{"compound": "amorphous SiO2 terminated with free OH groups at 1.4 per nm²", "system": "etch step (*O)2SiF2 + H2O(g) → (*O)SiF2(OH) + *OH (H2O breaking the Si-O back bond; once the site has reacted with 1 HF), Si center, neighbors before reaction F (1.58 Å), F (1.58 Å), O (1.59 Å) and O (1.61 Å), scission of the 1.61 Å bond, 1.45 nm² cell", "method": "r2SCAN+rVV10", "remark": "this method missed its lab check on barriers; one patch of a glass that a learned potential made; one site of one small amorphous model; the surface is metastable, as it has a lower form", "activation barrier relative to the adsorbed reactants [eV]": 1.19, "ΔE‡ measured from the separated reactants [eV]": 0.67, "backward activation energy Ea,b [eV]": 1.50, "overall forward barrier (maximum energy rise between any two states in reaction order) [eV]": 1.19}